Simulation summary

| Compound | Symmetry | Method | Result |
|---|---|---|---|
| Y₆C₂O₃N | C2/m, No. 12 | r²SCAN | shear modulus 106 GPa; Young's modulus 256 GPa; Poisson ratio 0.21; density 5.75 g/cm³; hydrostatic bulk modulus 148 GPa; universal anisotropy index 0.01 |
| FeRh₂Pt₈ | C2/m, No. 12 | r²SCAN | states at the Fermi level 1.02 per eV per atom |
| Zn₅Al₃ | Cmmm, No. 65 | r²SCAN | elastic constant (C44) 13.1 GPa; elastic constant (C55) 10.0 GPa; elastic constant (C66) 10.9 GPa |
| KVCl₂F₂ | Cmmm, No. 65 | HSE06 | theoretical band gap 3.2 eV |
| Er₂CdS₄ | Fd-3m, No. 227 | r²SCAN | distance to the next valence band 0.00 eV |
| BaCaLaBiO₆ | P4₂/nnm, No. 134 | r²SCAN | quadrupole coupling size (Ca) 0.947 MHz; highest NQR line (Ca) 0.198 MHz; field gradient Vzz (Bi) -8.11 ×10²¹ V/m²; field gradient's asymmetry (Bi) 0.06; quadrupole coupling size (Bi) 82.8 MHz; highest NQR line (Bi) 13.8 MHz |
| silicon | P2₁/m, No. 11 | r²SCAN shifted to the HSE06 gap | theoretical onset above band gap 1.23 eV; onset of direct absorption at 10 per μm 2.77 eV; direct absorption at 589 nm 1.3 per μm; efficiency of an ideal solar cell 0.5 μm thick by direct absorption 10.0 % |
| C₁₄H₅AsO₅S₂W | P-1, No. 2 | r²SCAN+rVV10 | field gradient Vzz (W) 25.7 ×10²¹ V/m²; field gradient's asymmetry (W) 0.13; field gradient Vzz (As) -12.4 ×10²¹ V/m²; field gradient's asymmetry (As) 0.84; quadrupole coupling size (As) 92.9 MHz; highest NQR line (As) 51.7 MHz |
| Co₄PdPt₄ | I4/mmm, No. 139 | r²SCAN | site moments (Co) 2.15 μB; site moments (Pd) 0.22 μB; site moments (Pt) 0.31 μB |
| AlB2-type holmium diboride | - | r²SCAN | interband ε2 (0.5 eV) 0.00; interband ε2 (0.75 eV) 0.05; interband ε2 (1 eV) 0.49; interband ε2 (1.25 eV) 1.3; interband ε2 (1.5 eV) 5.6; interband ε2 (2 eV) 7.6 |
| Ca₂ScPd₂ | P4/mbm, No. 127 | r²SCAN | plasma frequency 2.83 eV; rms Fermi velocity 3.26 ×10⁵ m/s; resistivity times mean free path 21.5 ×10⁻¹⁶ Ω m²; lowest plasma frequency 2.71 eV; highest plasma frequency 3.06 eV; resistivity times mean free path along best axis 19.0 ×10⁻¹⁶ Ω m² |
| Sc7Sb | Fm-3m | r²SCAN | reflectance (450 nm) 52 %; reflectance (550 nm) 51 %; reflectance (633 nm) 56 %; reflectance (650 nm) 55 % |